{"formula": "the reaction CH2CHCH* → CH2CCH* + H* on Al-terminated Ni2Al3(10-11)", "xc": "optB88-vdW//rev-vdW-DF2", "remark": "not checked against measurements", "energy of reaction with all species adsorbed separately [eV]": -0.13}
{"formula": "bare Co(0001)", "case": "intact adsorbed 1,3-dimethylimidazol-2-ylidene, coverage 1.19 per nm²", "xc": "r2SCAN on r2SCAN+rVV10 geometries", "work function of the adsorbate-covered surface [eV]": 2.86}
{"formula": "low-cristobalite SiO2(101) (single-silanol coverage: 4.9 nm⁻²)", "case": "band of the Hf-Cl stretch of Cl bonded to Hf (mixed with the Hf-O stretch of OH bonded to Hf and Si; the lower in wavenumber of 2 such; one mode per cell) at the reacting site after the step O-HfCl3* + MeOH → O-HfCl2(OMe)* + HCl (earlier: HfCl4 binds at O-H and loses Cl as HCl), cell area 1.6 nm²", "xc": "r2SCAN+rVV10", "remark": "the product may have lower forms; less sure, as it couples to atoms that were held", "weight of the assigned motion in the band [%]": 59}
{"formula": "θ-Al2O3", "sg": "C2/m", "case": "Hf on Al's site next to interstitial H, charge -1, spin 1/2, on the Al site with 6 O at a mean 1.93 Å, about Cs symmetry, nucleus: Al with 6 O at 1.86 to 2.06 Å, 3.13 Å from the atom with the most spin, mean of 2 alike", "xc": "r2SCAN on HSE06 geometries", "remark": "the isotropic part lacks core polarization", "a_iso(²⁷Al) [MHz]": 20.5, "²⁷Al dipolar hyperfine coupling b (A∥ = a_iso + 2b) [MHz]": 0.98}
{"formula": "SiC", "sg": "P63mc", "case": "interstitial Li at the C core of the basal 30° Shockley partial, 4H polytype, Burgers vector 1/3⟨1-100⟩, line along ⟨11-20⟩, glide plane (0001), core structure: glide set, with its core atoms paired along the line, one defect per 12.3 Å of line", "xc": "r²SCAN", "remark": "this method missed its lab check in Si", "dislocation binding energy for a Fermi level 0.44 eV above the valence band maximum, positive if attractive [eV]": 0.54, "dislocation binding energy for a Fermi level 1.85 eV above the valence band maximum, positive if attractive [eV]": 1.87}
{"formula": "gaseous SnOBr", "case": "name: bromooxotin", "xc": "binary-encounter-Bethe (BEB) theory on G0W0 levels//ωB97X-D3(BJ)", "remark": "not checked against measurements", "electron-impact ionisation rate coefficient for Maxwellian electrons at kT = 2 eV [m³/s]": 3.3e-16, "electron-impact ionisation rate coefficient for Maxwellian electrons at kT = 3 eV [m³/s]": 2.7e-15, "electron-impact ionisation rate coefficient for Maxwellian electrons at kT = 5 eV [m³/s]": 1.7e-14, "electron-impact ionisation rate coefficient for Maxwellian electrons at kT = 10 eV [m³/s]": 7.9e-14}
{"formula": "silicon (001)-2x1 passivated with hydrogen except at the sites involved", "case": "reaction F* + H* → HF(g) (recombinative desorption) at facing atoms of two dimer rows (Si-F and Si-H), 2.36 nm² supercell", "xc": "HSE06-D3(BJ)//r2SCAN+rVV10", "remark": "its k-points omit Γ, so the gap may be too wide", "calculated E_gap (thin slab, incl. surface states, before reaction) [eV]": 2.39, "position of the slab's highest filled level on the vacuum scale prior to the reaction step [eV]": -5.73, "slab ε_LUMO referenced to the vacuum level (before reaction) [eV]": -3.33, "calculated electronic gap of the thin slab model with its surface states in the TS structure [eV]": 1.21, "calculated thin-slab band gap including surface states after the reaction and removal of any gaseous product [eV]": 1.56, "E_HOMO − E_vac of the slab after the reaction step with any gaseous product removed [eV]": -5.31}
{"formula": "zinc-blende BP", "case": "point defect Ba_B", "xc": "DD-RSH-CAM", "remark": "this method missed its lab check on levels", "ZPL energy for hole capture by the -1 charge state [eV]": 1.13}
{"formula": "hafnon (HfO4Si)", "case": "Si_Hf-V_Hf complex, lowest-energy configuration for each charge state", "xc": "r²SCAN", "remark": "not checked against measurements", "relaxation volume of the defect with charge -2, electron chemical potential at the VBM [Å³]": 7.7, "relaxation volume for q = -2, EF at the CBM [Å³]": -0.2, "gradient of formation energy against tensile biaxial strain, (001) plane, charge -2, p-type limit (EF at VBM) [meV/%]": -16, "dE_f/dε for uniaxial stress ∥ [100] (ε > 0 in tension, q = -2, EF = E_VBM, min. over orientations) [meV/%]": -53, "maximum strain derivative of the defect formation energy over orientations, uniaxial tension along [100], charge state -2, Fermi level at the VBM [meV/%]": 38}
{"formula": "monoclinic HfO2", "sg": "P21/c", "case": "interstitial W, net spin 0 μB at charge +2 and 1 μB at charge +1", "xc": "HSE", "offset ΔQ of the potential energy curve minima for charge states +2 and +1 [amu^½ Å]": 6.49, "largest atom displacement on changing charge state, +2/+1 [Å]": 0.37}
{"formula": "amorphous indium gallium zinc oxide with an atomic ratio of In:Ga:Zn = 5:1:6", "case": "O atom (bonded to 1 In, 1 Ga and 1 Zn; to 2 In, 1 Ga and 1 Zn without the defect; 2.87 Å from the defect) at an O vacancy holding one H (charge +1; as H on metal; the missing O was bonded to 2 In and 2 Zn; nearest metals In at 1.8 Å, In at 2.1 Å, Zn at 2.4 Å, Zn at 2.7 Å and Zn at 2.9 Å)", "xc": "LAK on r2SCAN geometries", "remark": "such values missed their lab check; a learned potential made the glass; includes a lasting rearrangement of the glass", "¹⁷O quadrupole coupling constant (C_Q) [MHz]": 4.41}
{"formula": "Si cluster model Si(OH)3-SiH2OH undergoing Si-Si oxidation by aqueous peroxyacetic acid", "case": "with 3 extra water molecules treated explicitly, 1 mol L⁻¹ etchant, oxidation via a multistep mechanism", "xc": "ωB97M-V/C-PCM//B3LYP-D4", "remark": "this method missed its lab check; the change with temperature is unreliable; a lower path may exist", "log10 of the reaction rate per bond in 1/s from the Eyring equation at 80 °C with 1 M etchant": -3.4}
{"formula": "reaction Ru(cyclo[CH2CHCHCHCHCH])(PhEt)* → Ru(PhEt)* + cyclo[CH2CHCHCHCHCH]* on Ru(10-11)", "case": "PhEt: ethylbenzene", "xc": "harmonic transition-state theory on rev-vdW-DF2", "remark": "this method missed its lab check on barriers; the saddle is mainly another motion than the bond's breaking", "log10 of the backward rate constant in site⁻¹ s⁻¹ at 300 °C and unit coverages": 9.5}
{"formula": "W", "sg": "Im-3m", "case": "randomly placed Zr atoms on W sites, 3.0 per 100 lattice sites, atoms at rest, averaged over directions", "xc": "LDA + Kubo-Greenwood on PBEsol geometries", "remark": "the extrapolation to zero broadening is over 20% unsure; spin-orbit coupling, which is left out, would probably raise it", "ρ_res [μΩ·cm]": 3.6, "specific residual resistivity of the defects ρ0/c [μΩ cm per % of sites]": 1.2}
{"formula": "AlCTi2", "sg": "P6_3/mmc", "case": "F hopping between interstitial positions, along the fastest diffusion direction, in the (001) plane", "xc": "r2SCAN+rVV10 + harmonic transition-state theory on rescaled r2SCAN geometries and vibrations", "remark": "not checked against measurements; one saddle of the network is mostly a move of host atoms, with an assumed prefactor", "log₁₀ D (D in m²/s) at 100 °C": -19.7, "log₁₀ D (D in m²/s) at 400 °C": -13.7, "log₁₀ D (D in m²/s) at 800 °C": -10.9, "diffusion Ea (local Arrhenius slope, 400 °C) [eV]": 1.00, "common logarithm of the diffusion frequency factor D₀ in m²/s at 400 °C": -6.3}
{"formula": "gas-phase reaction PtF6 + CH3SH → Pt(CH3S)F5 + HF", "xc": "transition-state theory with Eckart tunneling on PBE0-D3(BJ)//ωB97X-D3(BJ)", "remark": "the same calculation in ωB97M-V missed its lab check on rates; in ωB97M-V at 300 °C it's limited by collisions, so only an upper bound; one step's saddle wasn't found in DFT; overstated, as the saddle lies below the reactants; strong spin-orbit coupling is left out", "log₁₀ of the rate coefficient in cm³ molecule⁻¹ s⁻¹ at 100 °C in the high-pressure limit": -9.5, "log₁₀ of the rate coefficient in cm³ molecule⁻¹ s⁻¹ at 200 °C in the high-pressure limit": -9.4, "log₁₀ of the rate coefficient in cm³ molecule⁻¹ s⁻¹ at 300 °C in the high-pressure limit": -9.4, "log₁₀ of the rate coefficient in cm³ molecule⁻¹ s⁻¹ at 400 °C in the high-pressure limit": -9.3}
{"formula": "rhombohedral AlLaO3", "sg": "R-3c", "case": "F hopping between interstitial positions, path: the lowest for long-range travel within one plane, charge +1", "xc": "r²SCAN", "remark": "rough, as the host's stress is far from linear; depends on the cell's size; a rival form or path lies close; not checked against measurements", "ΔP_min, lowest principal value of the transition-state elastic dipole tensor less the orientational average of the ground-state one (P > 0 for expansion) [eV]": -4.6, "intermediate principal component of the activation elastic dipole, saddle point minus orientation-averaged ground state (positive if it expands the crystal) [eV]": 5.3, "highest principal value of the activation elastic dipole tensor (saddle point minus orientation-averaged ground state, positive for expansion) [eV]": 6.7}
{"formula": "amorphous In-Ga-Zn oxide (In:Ga:Zn = 1:2:1)", "case": "O atom (bonded to 1 In and 2 Ga; 2.94 Å from the defect) at interstitial H (charge +1; as a hydroxyl; nearest metals Ga at 2.3 Å, Ga at 2.6 Å, In at 2.7 Å, Ga at 2.8 Å and In at 3.0 Å)", "xc": "LAK on r2SCAN geometries", "remark": "such values missed their lab check; a learned potential made the glass", "¹⁷O quadrupole coupling constant (C_Q) [MHz]": 5.50}
{"formula": "excess Sb atom in non-crystalline Ni50Ta50", "case": "relaxation started from the biggest holes in the network, averaged over sites", "xc": "PBEsol on r2SCAN geometries", "remark": "not checked against measurements; a learned potential made the glass", "formation energy in the Sb-rich limit (bulk Sb reference) [eV]": 0.52}
{"formula": "Mo-site Re next to a Se-site O in an unsupported 2H-MoSe2 monolayer", "xc": "r2SCAN+rVV10", "remark": "not checked against measurements", "complex binding energy (neutral defects, isolated defects minus complex) [eV]": -0.08}
{"formula": "Co/Si-terminated CoSi2(110) with one Si atom 3.8 Å below the surface replaced by Zr", "xc": "RPBE on rescaled rev-vdW-DF2 geometries", "remark": "the same calculation in rev-vdW-DF2 missed its lab check on pure metals", "E_f(Zr_Si) with respect to solid Zr and Si [eV]": 0.42}
{"formula": "a Si dangling bond (backed by three O) near the interface of SiO2 on Si(001)", "case": "3.1 Å into the amorphous SiO2 from interface 1, total charge 0, reaction: Si• + H2O → Si-OH + H", "xc": "LC-ωPBE", "remark": "one path at one site in one model; the bonds that change differ from those named; the released atom ends up bonded, not free; not checked against measurements", "reverse barrier [eV]": 1.81}
{"formula": "AsB", "sg": "F-43m", "case": "uniaxial tension along [100] superimposed on a constant hydrostatic pressure of 4 GPa, other stress components relaxed, stress and strain relative to the hydrostatic state", "xc": "r²SCAN", "strain perpendicular to both the pulling direction and [010] at 30% axial extension [%]": -1.8, "strain perpendicular to both the pulling direction and [010] at 32.5% axial extension [%]": -2.1, "strain perpendicular to both the pulling direction and [010] at 35% axial extension [%]": -2.4, "strain perpendicular to both the pulling direction and [010] at 37.5% axial extension [%]": -3.1}
{"formula": "Mo at the metal/ceramic-type coincidence boundary joining Rh(111) to the Si-terminated (111) face of 3C-SiC", "case": "one solute per 0.75 nm² of interface, lattice-matched at 4:3 surface cells with a 30° twist, mismatch strain of 0.7% and 0.7% taken up by SiC", "xc": "GGA-PBEsol", "remark": "the same calculation in r2SCAN missed its lab check; an idealized interface, with no sites tried inside the SiC; the conductor would break within itself first", "Rice-Wang change in work of separation per solute atom, solute on the Rh fracture surface (negative if embrittling) [eV]": -0.26}
{"formula": "a-In-Ga-O (cation ratio In:Ga = 1:1)", "case": "Ga atom (bonded to 5 O at 1.86 to 2.08 Å), defect-free, melt-quenched sample 8", "xc": "HSE06 on r2SCAN geometries", "remark": "such values missed their lab check; a learned potential made the glass", "⁷¹Ga quadrupole coupling constant (C_Q) [MHz]": -20.5}
{"formula": "*CH3CH(CH3)OH → *CH3CH(CH3)O + *H on C6H6*-precovered Mo(110), 1.7 C6H6* nm⁻²", "case": "surface cell area 1.75 nm²", "xc": "harmonic transition-state theory on optB88-vdW//rev-vdW-DF2", "remark": "the same calculation in rev-vdW-DF2 missed its lab check on clean surfaces' barriers; any barrier to entering the layer is left out; may be too fast, as any rise to the separated fragments isn't counted", "common logarithm of the reaction probability per surface collision from the gas phase at 300 °C, layer blocking not included": 0.0}
{"formula": "metal-ferroelectric-metal stack of (111)-oriented Pca2_1 Hf0.5Zr0.5O2 and Pt(111) electrodes at zero bias", "case": "6 cation planes thick, ordered alloy, fcc Pt strained to fit the film, abrupt single-domain model, polarization counted from cubic fluorite, with Si in place of all the outermost cations at its top interface", "xc": "LDA on r2SCAN+rVV10 geometries", "remark": "not checked against measurements; an electrode reconstructed; rough, as the potential in the film isn't linear; such voltages were far off in lab checks, mostly with the wrong sign", "built-in voltage Vbi (top minus bottom electron barrier, D = 0) [V]": 0.53}
{"formula": "(2×1)-reconstructed Si0.75Ge0.25(001) surface terminated with hydrogen except at the reaction site", "case": "band of the antisymmetric deformation of SiH3 bonded to Si (4 modes per cell) at the reacting site after the step Si2H6(g) → SiH3* + SiH3* (at the two atoms of one dimer (bare Si and bare Si)), cell area 2.4 nm²", "xc": "GGA-PBEsol", "remark": "the product may have lower forms", "intensity-weighted harmonic frequency ΣI_iω_i/ΣI_i [cm^-1]": 886}
{"formula": "t-phase HfO2 (space group P42/nmc) with 12.5 cation% Al and 6.25 cation% W", "case": "cell and ions relaxed to zero stress, single Hf26Al4W2O64 SQS cell", "xc": "r2SCAN+rVV10", "remark": "the tetragonal cell is distorted, and is tetragonal only on average", "density [g/cc]": 9.755, "effective polar phonon frequency [cm^-1]": 251}
{"formula": "periodic stack of TiO2 and HfO2 (101) layers sharing one rutile lattice", "case": "alternating 1 and 3 cation planes, zero stress, space group Pc, ideal rutile axes", "xc": "PBEsol on r2SCAN+rVV10 geometries", "remark": "not checked against measurements", "average a-axis dynamical effective charge of oxygen [e]": -2.68, "average Born dynamical charge of O along b [e]": -2.75, "avg. O Born effective charge (BEC, cc component) [e]": -3.21}
{"formula": "wurtzite GaN", "case": "Cd_Ga-Sc_Ga complex, 0 charge state, S = 1/2, symmetry close to Cs", "xc": "DD-PBE0 on HSE06 geometries", "sum of Cd atomic spin populations [electrons]": 0.04, "sum of Ga atomic spin populations [electrons]": -0.03, "sum of N atomic spin populations [electrons]": 0.98, "sum of Sc atomic spin populations [electrons]": 0.01}
{"formula": "perovskite PbTiO3 with 4 Zr for Ti in 8 formula units", "case": "one quasi-random cell, stress-free, space group Cc, pseudocubic axes a ≤ b ≤ c", "xc": "DFT-LDA", "remark": "not checked against measurements", "lattice parameter a [Å]": 3.982, "lattice parameter b [Å]": 4.031, "c-axis length [Å]": 4.031, "formula unit volume Vfu [Å³]": 64.70, "⟨B–X–B⟩ angle (B = octahedral cation, X = bridging anion) [deg]": 162.3, "largest cell-angle deviation Δθ_max from 90° [deg]": 0.3}